First-principles data

According to r²SCAN, Nb6C5As [#162] has a formation energy of -0.40 eV/atom.

At the PBEsol+DMFT level, FeAgCu2 [#119] shows a largest lasting moment of a d shell in the paramagnet of 2.564 μB and a largest instantaneous moment of a d shell of 2.713 μB.